{"formula": "amorphous Ga-Zn oxide (Ga:Zn = 1:5)", "case": "H atom (of a hydroxyl; nearest O at 0.994 and 1.67 Å; its O has Zn at 1.94 Å (which has 4 O), Zn at 2.01 Å (4 O), Zn at 2.10 Å (4 O)) at interstitial H (charge +1; as a hydroxyl; nearest metals Zn at 2.5 Å, Ga at 2.5 Å, Zn at 2.5 Å, Zn at 2.6 Å and Zn at 2.7 Å)", "xc": "DFT-r2SCAN", "remark": "such values missed their lab check, which had only other elements; a learned potential made the glass", "quadrupole coupling C_Q of ²H [MHz]": 0.206, "field-gradient asymmetry η": 0.07}
{"formula": "a-InZnO (In:Zn = 1:2)", "case": "H atom (of a hydroxyl; nearest O at 1.003 and 1.62 Å; its O has Zn at 1.98 Å (which has 4 O), Zn at 2.07 Å (4 O), Zn at 2.08 Å (4 O)) at interstitial H (charge -1; as a hydroxyl; nearest metals Zn at 2.2 Å, Zn at 2.4 Å, Zn at 2.5 Å, Zn at 2.5 Å and Zn at 2.6 Å)", "xc": "LAK on r2SCAN geometries", "remark": "such values missed their lab check, which had only other elements; a learned potential made the glass; it may ionize in a larger cell; metals trap two of the electrons, and in HSE06 such forms are almost never as stable as charge +1; includes a lasting rearrangement of the glass", "quadrupole coupling C_Q of ²H [MHz]": 0.176, "field-gradient asymmetry η": 0.08}
{"formula": "amorphous In-Ga-Zn-O (In:Ga:Zn = 2:3:1)", "case": "H atom (neighbours Ga at 1.54 Å (which has 5 O); nearest O at 2.21 and 2.37 Å) at interstitial H (charge -1; as H on metal; nearest metals Ga at 1.5 Å, Ga at 2.5 Å, Ga at 2.7 Å, In at 2.9 Å and In at 3.2 Å)", "xc": "HSE06 on r2SCAN geometries", "remark": "such values missed their lab check, which had only other elements; a learned potential made the glass; usually not the lowest form at this charge", "quadrupole coupling C_Q of ²H [MHz]": 0.080, "field-gradient asymmetry η": 0.05}
{"formula": "a-GaZnO (Ga:Zn = 2:1)", "case": "H atom (of a hydroxyl; nearest O at 0.977 and 1.96 Å; its O has Zn at 1.98 Å (which has 3 O), Zn at 2.00 Å (4 O)) at interstitial H (charge -1; as a hydroxyl; nearest metals Zn at 2.2 Å, Zn at 2.5 Å, Ga at 2.5 Å, Ga at 2.7 Å and Ga at 2.7 Å)", "xc": "DFT-r2SCAN", "remark": "such values missed their lab check, which had only other elements; a learned potential made the glass; the structure isn't a minimum in HSE06; metals trap two of the electrons; includes a lasting rearrangement of the glass", "quadrupole coupling C_Q of ²H [MHz]": 0.256, "field-gradient asymmetry η": 0.06}
{"formula": "amorphous In-Zn oxide (In:Zn = 2:1)", "case": "H atom (neighbours In at 1.88 Å (which has 4 O), In at 1.95 Å (5 O); nearest O at 2.62 and 2.66 Å) at an O vacancy holding one H (charge +1; as H on metal; the missing O was bonded to 3 In; nearest metals In at 2.1 Å, In at 2.2 Å, In at 2.5 Å, Zn at 3.1 Å and Zn at 3.1 Å)", "xc": "LAK on r2SCAN geometries", "remark": "such values missed their lab check, which had only other elements; a learned potential made the glass", "quadrupole coupling C_Q of ²H [MHz]": 0.041, "field-gradient asymmetry η": 0.76}
{"formula": "amorphous In-Ga-Zn-O (In:Ga:Zn = 1:4:1)", "case": "H atom (neighbours Ga at 1.56 Å (which has 3 O), In at 2.15 Å (5 O); nearest O at 2.69 and 2.75 Å; H at 2.28 Å) at an O vacancy holding two H (charge 0; as two H on metals; the missing O was bonded to 3 Ga; nearest metals Ga at 2.1 Å, Ga at 2.3 Å, Ga at 2.9 Å, Zn at 3.0 Å and Ga at 3.2 Å)", "xc": "DFT-r2SCAN", "remark": "such values missed their lab check, which had only other elements; a learned potential made the glass; includes a lasting rearrangement of the glass", "quadrupole coupling C_Q of ²H [MHz]": 0.086, "field-gradient asymmetry η": 0.08}